Relaxed structures from a DFT study of the aqueous cleavage of the Si-N bond of Si(NH2)F2-NHSiH3 (a cluster model of silicon nitride) by OH⁻ with N(CH3)4⁺; 3 further explicit waters, its parts already together

They can include metastable forms and fragments. Learned potentials proposed many of the starting structures.

The reactants' complex (4 C, 2 F, 25 H, 3 N, 4 O and 2 Si atoms, singlet), relaxed in B3LYP-D4 in a continuum of water:
40
pbc="F F F"
N 1.367 1.319 1.826
Si -0.271 1.036 2.12
F -0.717 1.993 3.348
F -0.57 -0.406 2.8
N -1.21 1.233 0.749
Si -2.889 0.923 0.474
O -0.244 4.657 -0.494
C 1.43 -2.479 0.056
N 0.133 -2.706 -0.661
C -0.186 -1.511 -1.509
C -0.963 -2.913 0.341
C 0.25 -3.92 -1.531
O 0.095 2.297 -1.439
O 1.632 4.248 1.511
O 2.287 0.99 -1.013
H 1.759 1.076 0.905
H 2.046 1.156 2.569
H -0.709 1.643 -0.092
H -3.087 -0.051 -0.63
H -3.48 0.37 1.717
H -3.615 2.167 0.107
H -1.134 4.675 -0.111
H 1.333 -1.586 0.682
H 1.643 -3.359 0.675
H 2.22 -2.334 -0.69
H -0.28 -0.637 -0.856
H -1.131 -1.699 -2.031
H 0.629 -1.367 -2.227
H -0.724 -3.8 0.939
H -1.905 -3.057 -0.199
H -1.02 -2.027 0.982
H 0.488 -4.782 -0.897
H 1.051 -3.749 -2.261
H -0.707 -4.075 -2.044
H -0.152 3.723 -0.918
H -0.344 2.107 -2.28
H 0.957 4.437 0.816
H 1.567 3.277 1.643
H 1.438 1.513 -1.239
H 3.011 1.619 -1.141

The products' complex (4 C, 2 F, 25 H, 3 N, 4 O and 2 Si atoms, singlet), relaxed in B3LYP-D4 in a continuum of water:
40
pbc="F F F"
N -2.512 0.397 0.637
Si -1.733 1.845 1.22
F -0.988 2.1 -0.311
F -2.467 1.592 2.792
N 1.511 -0.721 1.608
Si 2.41 -0.931 3.075
O -2.476 3.354 1.176
C -0.326 0.56 -3.259
N 0.731 -0.288 -2.617
C 1.677 0.591 -1.853
C 0.087 -1.262 -1.677
C 1.484 -1.038 -3.673
O -1.93 -0.811 4.093
O -0.198 1.762 1.915
O -1.089 -1.866 1.633
H -1.564 -1.102 1.212
H -2.6 0.296 -0.372
H 1.052 0.19 1.491
H 1.516 -0.578 4.204
H 2.82 -2.354 3.176
H 3.641 -0.097 3.187
H -3.383 0.128 1.089
H -0.854 1.106 -2.469
H -1.014 -0.097 -3.804
H 0.163 1.258 -3.949
H 2.14 1.294 -2.555
H 2.44 -0.043 -1.387
H 1.104 1.13 -1.09
H -0.606 -1.891 -2.247
H 0.871 -1.874 -1.218
H -0.452 -0.7 -0.908
H 0.777 -1.672 -4.22
H 1.951 -0.313 -4.35
H 2.249 -1.653 -3.184
H -2.161 0.069 3.735
H -1.606 -1.291 3.297
H 1.974 -0.983 0.737
H -0.224 1.628 2.872
H -2.274 3.845 0.367
H -0.141 -1.579 1.626

An intermediate (4 C, 2 F, 25 H, 3 N, 4 O and 2 Si atoms, singlet), relaxed in B3LYP-D4 in a continuum of water:
40
pbc="F F F"
N 2.623 0.731 -2.412
Si 1.728 0.355 -0.953
F 3.18 -0.268 -0.208
F 0.261 0.932 -1.701
N 1.525 1.457 0.374
Si 2.54 1.642 1.75
O 1.02 -1.182 -0.863
C -0.717 -0.888 2.214
N -1.964 -0.089 1.982
C -1.773 1.299 2.514
C -2.251 -0.027 0.51
C -3.114 -0.739 2.689
O 2.123 -1.185 -4.359
O -0.475 -0.128 -4.155
O -1.063 -2.254 -2.308
H 3.631 0.833 -2.303
H 2.267 1.505 -2.971
H 0.712 2.067 0.331
H 3.93 2.057 1.423
H 1.944 2.712 2.597
H 2.637 0.418 2.591
H 1.607 -1.842 -0.467
H -0.522 -0.921 3.293
H 0.109 -0.399 1.688
H -0.874 -1.899 1.821
H -0.934 1.763 1.984
H -1.556 1.234 3.587
H -2.694 1.868 2.343
H -3.162 0.564 0.36
H -1.399 0.442 0.005
H -2.392 -1.049 0.142
H -4.016 -0.141 2.509
H -2.888 -0.777 3.761
H -3.241 -1.752 2.289
H 2.111 -2.063 -3.949
H 2.367 -0.555 -3.615
H 0.396 -0.537 -4.366
H -0.29 0.353 -3.323
H -1.05 -1.631 -3.062
H -0.333 -1.909 -1.742

An intermediate (4 C, 2 F, 25 H, 3 N, 4 O and 2 Si atoms, singlet), relaxed in B3LYP-D4 in a continuum of water:
40
pbc="F F F"
N 1.489 -1.387 2.2
Si 1.1 -2.827 1.332
F 0.023 -3.919 1.954
F 2.38 -3.681 2.043
N -0.545 -1.887 0.561
Si -1.965 -2.9 0.177
O 3.432 0.124 0.618
C -1.725 3.282 0.591
N -0.998 2.27 -0.241
C 0.127 1.682 0.556
C -1.946 1.183 -0.649
C -0.446 2.935 -1.467
O 0.678 -1.423 -1.867
O 1.62 -3.13 -0.197
O 2.572 0.293 -2.025
H 0.808 -0.653 2.371
H 2.118 -1.479 2.995
H -0.841 -1.104 1.153
H -2.688 -3.216 1.424
H -1.5 -4.118 -0.515
H -2.853 -2.128 -0.726
H 0.264 -1.739 -2.682
H -2.543 3.702 -0.006
H -1.018 4.069 0.879
H -2.12 2.78 1.482
H 0.644 0.942 -0.064
H -0.293 1.202 1.448
H 0.812 2.488 0.842
H -1.398 0.455 -1.257
H -2.335 0.703 0.257
H -2.762 1.631 -1.227
H -1.28 3.363 -2.036
H 0.077 2.18 -2.065
H 0.248 3.723 -1.153
H 2.743 -0.392 1.096
H -0.211 -1.471 -0.345
H 1.259 -2.527 -0.941
H 3.112 0.187 -0.312
H 1.789 -0.374 -2.023
H 2.169 1.159 -2.183

An intermediate (4 C, 2 F, 25 H, 3 N, 4 O and 2 Si atoms, singlet), relaxed in B3LYP-D4 in a continuum of water:
40
pbc="F F F"
N 1.721 -0.2 -2.53
Si 0.074 0.864 -2.271
F 0.109 1.066 -3.914
F -1.305 1.874 -2.187
N 0.954 1.968 -1.272
Si 0.383 3.481 -0.661
O -0.767 -0.441 -1.74
C -2.08 0.679 1.482
N -1.03 0.021 2.326
C -1.428 0.096 3.769
C 0.28 0.722 2.132
C -0.893 -1.416 1.919
O 2.307 -1.778 -0.004
O 1.074 -2.86 -3.849
O 0.328 -2.747 -1.369
H 2.469 0.358 -2.952
H 1.561 -1.005 -3.154
H 1.921 1.753 -1.039
H -0.787 3.361 0.243
H 0.023 4.451 -1.73
H 1.5 4.072 0.125
H 2.089 -0.592 -1.649
H -1.774 0.609 0.432
H -3.03 0.156 1.641
H -2.163 1.728 1.787
H -1.526 1.152 4.048
H -2.385 -0.423 3.894
H -0.649 -0.388 4.371
H 0.168 1.765 2.45
H 0.547 0.676 1.07
H 1.039 0.216 2.742
H -1.857 -1.914 2.072
H -0.119 -1.881 2.54
H -0.607 -1.453 0.862
H 1.935 -1.287 0.742
H 1.509 -2.221 -0.454
H 0.725 -2.911 -2.894
H 0.285 -2.794 -4.405
H -0.331 -1.353 -1.587
H -0.272 -3.404 -0.99

An intermediate (4 C, 2 F, 25 H, 3 N, 4 O and 2 Si atoms, singlet), relaxed in B3LYP-D4 in a continuum of water:
40
pbc="F F F"
N -1.454 -0.327 -3.819
Si -0.633 -0.254 -2.323
F 0.899 -0.26 -3.078
F -0.297 -1.672 -1.547
N -0.238 1.171 -1.427
Si 1.171 2.15 -1.604
O -2.779 2.174 0.926
C 2.603 -1.379 3.002
N 1.795 -1.165 1.758
C 2.692 -1.236 0.558
C 0.743 -2.229 1.655
C 1.142 0.183 1.814
O -2.329 -0.356 -1.469
O -2.304 -0.31 1.125
O -3.674 1.866 -1.426
H -2.459 -0.412 -3.918
H -0.965 -0.282 -4.706
H -0.941 1.54 -0.789
H 2.431 1.455 -1.236
H 1.351 2.685 -2.98
H 1.013 3.309 -0.684
H -1.963 2.693 0.968
H 3.076 -2.367 2.945
H 1.931 -1.326 3.866
H 3.366 -0.593 3.061
H 3.454 -0.453 0.647
H 3.161 -2.226 0.534
H 2.084 -1.076 -0.339
H 0.087 -2.153 2.53
H 1.241 -3.205 1.633
H 0.176 -2.066 0.732
H 0.49 0.218 2.694
H 1.926 0.946 1.887
H 0.555 0.324 0.9
H -2.888 0.487 -1.577
H -2.294 -0.476 -0.46
H -2.488 0.721 1.109
H -3.086 -0.713 1.529
H -3.303 2.537 -2.018
H -3.293 2.08 -0.473
